Simulation summary

According to r2SCAN meta-GGA, the (100) surface of Ga2GeO5 (P-1) (on: cation) has an E_ads (H2O, metal/metalloid ion site) of -1.11 eV, an E_ads (NH3, metal/metalloid ion site) of -1.33 eV and a ΔΔE_ads(H2O − NH3) at a metal/metalloid ion site of 0.23 eV.

According to r2SCAN meta-GGA, a (111)-oriented surface of orthorhombic ZrO2 (zirconium dioxide) (Pbcn, #60) (on: cation) (remark: with the H2O split) has an E_ads (H2O, metal/metalloid ion site) of -1.88 eV and a ΔΔE_ads(H2O − NH3) at a metal/metalloid ion site of -0.29 eV.

At the r²SCAN+U level, a (100)-oriented perovskite VMnO3 surface (remark: with the H2O split) shows an E_ads (H2O, metal/metalloid ion site) of -1.46 eV and a ΔΔE_ads(CO − H2O) at a metal/metalloid ion site of 1.00 eV.

According to r2SCAN meta-GGA, a (0001)-oriented rhombohedral WGd6O12 surface (R-3, #148) (remark: with the H2O split) has an E_ads (H2O, metal/metalloid ion site) of -1.46 eV and a ΔΔE_ads(H2O − NH3) at a metal/metalloid ion site of -0.72 eV.

At the r²SCAN+U level, a (110)-oriented orthorhombic CrFeMgO4 surface (Imma, #74) shows an E_ads (H2O, metal/metalloid ion site) of -0.54 eV, an E_ads (NH3, metal/metalloid ion site) of -0.65 eV and a ΔΔE_ads(H2O − NH3) at a metal/metalloid ion site of 0.10 eV.

According to r²SCAN+U, a (101)-oriented double perovskite strontium nickel molybdate surface (I4/m, #87) (remark: with the H2O split) has an E_ads (H2O, metal/metalloid ion site) of -1.81 eV and a ΔΔE_ads(CO − H2O) at a metal/metalloid ion site of 1.16 eV.

At the r²SCAN+U level, a (11-2)-oriented triclinic FeLaCaSbO6 surface (P1, #1) (remark: with the H2O split) shows an E_ads (H2O, metal/metalloid ion site) of -2.32 eV.

According to r2SCAN meta-GGA, a (010)-oriented monoclinic Nb3MgO8 surface (Cm, #8) (remark: with the H2O split) has an E_ads (H2O, metal/metalloid ion site) of -1.23 eV and a ΔΔE_ads(H2O − NH3) at a metal/metalloid ion site of 0.14 eV.